BaCu2As2 in I4/mmm, r2SCAN structure; DFT (PBEsol); v_F (Fermi-surface average): 5.67 ×10⁵ m/s
boron-doped SiGe (F-43m) with a dopant concentration of 2.2×10²⁰ atoms/cm³ (0.926% of the silicon replaced), ordered alloy, periodic array of neutral dopants, at the undoped r2SCAN lattice, no spin-orbit coupling; TASK on r²SCAN geometries (remark: not checked against measurements); dopant-induced VB edge shift (host-core reference): 0.031 eV; Bloch character retained by the valence band edge: 100 %; percentage contribution of boron to the valence band maximum (VBM): 0.6 %; CBM shift upon doping, with host-core alignment: 0.020 eV; spectral weight retained by the conduction band edge: 100 %; atom-projected weight of B at the conduction band edge E_C: 0.2 %
AlN in P6_3mc, No. 186, I2 stacking fault on (0001), under 2% compressive biaxial strain in the plane, repeated every 50 Å; DFT (r2SCAN) (remark: not checked against measurements); calculated band gap reduction: 0.771 eV; VBM shift relative to the perfect crystal: 0.139 eV; conduction-band-edge shift with respect to the defect-free crystal, ΔE_CBM: -0.632 eV
reaction of Al(CH3CH(CH2)CH3)3I* with TiI3* to form Al(CH3CH(CH2)CH3)2I* and Ti(CH3CH(CH2)CH3)I3* on aluminum-terminated Al3Ti(110); RPBE//rev-vdW-DF2 (remark: only an estimate, as no saddle converged); activation energy relative to the separately adsorbed reactants: 1.62 eV
gas-phase ion-pair formation e⁻ + CuCp(PF3) → CuCp⁺ + PF3⁻ + e⁻; B2GP-PLYP-D3(BJ)//ωB97X-D3(BJ) (remark: not checked against measurements); thermochemical threshold E_th(0 K): 10.03 eV
pristine rhodium (111) substrate, Si atom (bonded to 3 Cl and Si; one of 2 alike) of intact adsorbed Si2Cl6, coverage 1.01 per nm²; r²SCAN on r²SCAN+rVV10 geometries (remark: at best metastable, as a reacted form is lower); Bader effective charge of silicon in the ground state: 2.07 e; final-state partial charge on Si from Bader analysis, including the charge of the core hole: 1.01 e; Bader electrons gained by the adsorbate upon core-hole creation (overestimates the charge transfer): 0.94
WH* → W* + H* on W(110); harmonic transition-state theory on optB88-vdW//rev-vdW-DF2 (remark: the same calculation in rev-vdW-DF2 missed its lab check on barriers); log10(k_f/s⁻¹) at 200 °C: 11.6; log10(k_f/s⁻¹) at 300 °C: 11.8; log10(k_f/s⁻¹) at 400 °C: 12.0; log10 k_b (s⁻¹ per site, unit coverages) at 300 °C: 9.9
6-coordinate surface site on α-AlF3(01-12), ligand transfer F* + BCl3 → Cl* + BFCl2, which hands Cl to a top Al atom (originally bonded to 6 F; already with 2 Cl in place of as many F), 1.92 nm² cell; HSE06-D3(BJ)//r²SCAN+rVV10 (remark: not checked against measurements; the product has a lower form); ΔE (separated reactants → separated products): 2.01 eV; desorption energy of the volatile product: 0.48 eV
the reaction CH3CHCH2* → CH3CHCH* + H* on Al/Co-terminated CoAl(110); r²SCAN+rVV10//rev-vdW-DF2 (remark: not checked against measurements; the slab's lower magnetic state isn't used); energy of reaction with all species adsorbed separately: -0.25 eV
the gas-phase reaction SiH2I2 → SiH2I + I; PBE0-D3(BJ) (remark: not checked against measurements); ΔH_r(T = 298 K): 292.8 kJ mol⁻¹; entropy of reaction at 298 K and 1 bar: 137 J/(mol K)
amorphous Ga2O3, Ga atom (bonded to 5 O; to 4 O without the defect; 3.35 Å from the defect) at an O vacancy (charge 0; the missing O was bonded to 3 Ga; nearest metals Ga at 1.2 Å, Ga at 1.9 Å, Ga at 2.5 Å, Ga at 3.3 Å and Ga at 3.4 Å); LAK on r²SCAN geometries (remark: such values missed their lab check; a learned potential made the glass; includes a lasting rearrangement of the glass); ⁷¹Ga quadrupolar coupling constant C_Q: 8.7 MHz
an isolated pair of neutral Na and Te atoms, lowest electronic state found, head-on collision, by centre-of-mass energy; scalar-relativistic r²SCAN (remark: not checked against measurements); internuclear separation at closest approach for E = 1000 eV: 0.517 Å; internuclear separation at closest approach for E = 3000 eV: 0.3458 Å
Mo(OH)Cl4* → MoOCl4* + H* on the Si-terminated Mo3Si(110) surface; harmonic transition-state theory on RPBE//rev-vdW-DF2; log10(k_f/s⁻¹) at 200 °C: 1.7; log10(k_f/s⁻¹) at 300 °C: 3.7; log10(k_f/s⁻¹) at 400 °C: 5.0; log10 k_b (s⁻¹ per site, unit coverages) at 300 °C: 5.5
gas-phase reaction LaCl2(SH) → LaCl2 + SH; r²SCAN-D4//PBE0-D3(BJ) (remark: not checked against measurements); bond dissociation enthalpy, ΔH_298: 385.7 kJ mol⁻¹
zinc blende BP, Ge on the P site, charge -1, no free-carrier scattering; HSE06 (partly with r²SCAN force constants) + T-matrix and Boltzmann transport (remark: the same calculation in r2SCAN missed its lab check on dopants that give free carriers); defect concentration n_d that lowers κ_L by 10% at room temperature: 2.2e+18 cm⁻³; defect concentration n_d that lowers κ_L by 50% at room temperature: 5e+19 cm⁻³
Cu2O(100) with 5.6 bridging OH per nm² (a model of copper's native oxide), reaction O-H* + HfCpCl3 → O-Hf(C5H5)Cl2* + HCl (HfCpCl3 = trichloro(cyclopentadienyl)hafnium), 1.43 nm² cell, gas at 10 Pa; transition-state theory on optB88-vdW//r²SCAN+rVV10 (remark: r2SCAN+rVV10 missed its lab check on sticking probabilities; includes a rearrangement of the surface); log10 of the net rate per site in s⁻¹ at 150 °C, ignoring competing reactions: 4.1; log10 of the net rate per site in s⁻¹ at 250 °C, ignoring competing reactions: 3.8; log10 of the net rate per site in s⁻¹ at 350 °C, ignoring competing reactions: 3.2; log10 of the net rate per site in s⁻¹ at 450 °C, ignoring competing reactions: 2.5
skutterudite LaOs4P12, r2SCAN structure; PBEsol + Boltzmann transport with a constant relaxation time (remark: the same calculation in r2SCAN missed its lab check on Hall coefficients for a constant mean free path); ordinary R_H (295 K, B → 0): 15.1 ×10⁻¹⁰ m³/C
clean (110) surface of molybdenum, reaction ZnEt2 → ZnC2H5* + C2H5* (ZnEt2 = diethylzinc), 1.12 nm² cell, gas at 10 Pa; transition-state theory on optB88-vdW//r²SCAN+rVV10 (remark: r2SCAN+rVV10 missed its lab check on sticking probabilities; from a constrained structure, not a true saddle; with estimated vibrations); log10 of the net rate per site in s⁻¹ at 150 °C, ignoring competing reactions: -9.5; log10 of the net rate per site in s⁻¹ at 250 °C, ignoring competing reactions: -5.3; log10 of the net rate per site in s⁻¹ at 350 °C, ignoring competing reactions: -2.6; log10 of the net rate per site in s⁻¹ at 450 °C, ignoring competing reactions: -1.8
β-Si3N4 in P6_3/m, No. 176, B on the Si site neighboring P on the Si site, in its lowest form at each charge; hybrid DFT (HSE06) (remark: its two charges lie on unlike sites or axes; not checked against measurements); transition level ε(1+/0) measured from the VBM: 0.30 eV; dε(+1/0)/dP, referenced to the VBM: -3 meV/GPa; d(E_C − E_T)/dp, +1/0 level: 17 meV/GPa
wurtzite GaN in P6_3mc, No. 186, Rh on the Ga site, in its lowest form at each charge; DD-r²SCAN (remark: not checked against measurements); algebraically smallest eigenvalue of P_ij, the elastic dipole tensor, in the +1 charge state with E_F at the valence-band edge (positive if the crystal expands): -1.1 eV; second-largest principal value of the elastic dipole tensor P_ij at q = +1 with the Fermi level at the valence band edge (positive sign for expansion): 3.5 eV; maximum principal elastic dipole, charge +1, E_F − E_VBM = 0 (positive for expansion): 10.3 eV
the gas-phase reaction CH2CO → CH2 + CO; r²SCAN-D4//PBE0-D3(BJ) (remark: not checked against measurements); ΔH_r(T = 298 K): 346.5 kJ mol⁻¹
gaseous MoO⁻, quartet, anion of: molybdenum monoxide; ωB97M-V//ωB97X-D3(BJ) (remark: the doublet is spin-contaminated, so the true gap may differ much; a ground state's spin is unsure); ΔE_elec (doublet − quartet): 0.27 eV
perovskite SrTiO3 with 1 Y substituting for Ti and 1 H interstitial per 4 formula units, lowest arrangement found, stress-free, space group P1, pseudocubic axes a ≤ b ≤ c; r²SCAN+rVV10 (remark: not checked against measurements; omits the quantum motion that keeps real SrTiO3 non-polar; includes local shifts around the defects); polar displacement parallel to a averaged over titanium sites: 0.003 Å; mean polar off-centring of titanium along the b axis: 0.014 Å; polar displacement parallel to c averaged over titanium sites: 0.137 Å
amorphous In-Ga-Zn oxide (In:Ga:Zn = 5:1:3), 96 O atoms, defect-free, quenched sample 2; DFT (r2SCAN) (remark: not checked against measurements; a learned potential made the glass); initial-state ΔBE(O 1s), avg. of the 24 atoms bonded to 3 In + 1 Zn vs. avg. of all O: -0.01 eV; initial-state ΔBE(O 1s), avg. of the 3 atoms bonded to 3 In + 2 Zn vs. avg. of all O: 0.14 eV; mean initial-state O 1s BE shift of the 8 atoms with 4 In nearest neighbors (vs. the overall O mean): 0.09 eV; initial-state O 1s core-level shift (CLS) averaged over the 5 sites bonded to 1 In, 1 Ga and 1 Zn and referenced to the mean binding energy of all O sites: -0.06 eV; initial-state O 1s core-level shift (CLS) averaged over the 3 sites bonded to 1 In, 1 Ga and 2 Zn and referenced to the mean binding energy of all O sites: 0.08 eV; initial-state ΔBE(O 1s), avg. of the 3 atoms bonded to 1 In + 3 Zn vs. avg. of all O: -0.04 eV